tetragonal Ge<sub>3</sub>La<sub>2</sub>SnZn<sub>4</sub> in P-4m2, #115, neutral Ge vacancy defect (5-fold site), periodic cell with 30 atoms by r2SCAN → average outward breathing displacement of the defect's nearest neighbours -0.567 Å, maximum host-atom displacement Δr<sub>max</sub> 2.091 Å
hexagonal Br<sub>3</sub>CsMn in P6<sub>3</sub>/mmc, #194, (10-10) surface, t<sub>film</sub> = 6.5 Å by HISS (remark: not the ground state) → largest local spin magnetic moment μ<sub>spin</sub> 4.687 μB
α-C<sub>3</sub>Mg<sub>2</sub>, substitutional In impurity at the Mg site, substitution level 1/16 by HSE06 → theoretical largest spacing between adjacent energy levels near the Fermi level 1.826 eV, theoretical HOMO-LUMO gap 0.000 eV
Cd2HgS3 in P1, Cu substituting for Cd (site 2 of 3), 1 in 12 by DD-RSH-CAM (remark: doubtful) → theoretical largest spacing between adjacent energy levels near the Fermi level 1.628 eV, theoretical HOMO-LUMO gap 1.628 eV
TaNb3P4 in P1, neutral Nb vacancy (site 3 of 4), 32-atom cell, from the pure elements by PET-MAD-S 1.6 (machine-learned potential) → defect formation enthalpy ΔH<sub>f</sub> 3.3 eV
monoclinic NbS<sub>2</sub>Se<sub>2</sub>W in Cm, #8 by HSEsol → DOS within ~0.4 eV of E<sub>F</sub> 0.290 states/eV per atom
orthorhombic In2NiDy in Cmcm, No. 63 by r²SCAN+SOC → DOS within ~0.2 eV of E<sub>F</sub> 0.993 states/eV per atom, largest local spin magnetic moment μ<sub>spin</sub> 4.653 μB, max. abs. orbital moment on a single atom 0.845 μB
LaAu2Ge2 in I4/mmm, Cd substituting for Au, 1 in 10 by r²SCAN+SOC → DOS within ~0.4 eV of E<sub>F</sub> 0.260 states/eV per atom
Au<sub>3</sub>GaInSb, (100) film, thickness: approx. 8 Å, indexing: ordered cell, substitution: Pb for outermost In by SG4 → theoretical bandgap energy 0.0 eV
orthorhombic CaClCs<sub>2</sub>I<sub>3</sub> in Immm, #71, (010) surface, t<sub>film</sub> = 6.0 Å by HSE06 → CBM depth below vacuum 1.4 eV
MgIr2O6 in P42/mnm, (001) surface, 4.6 Å film by HSE06 → work function Φ 5.2 eV
orthorhombic C<sub>3</sub>Hf<sub>5</sub>N<sub>3</sub>Zr in Amm2, #38, neutral C vacancy defect (next to 6 Hf), periodic cell with 24 atoms by MS0 → DOS within ~0.4 eV of E<sub>F</sub> 0.253 states/eV per atom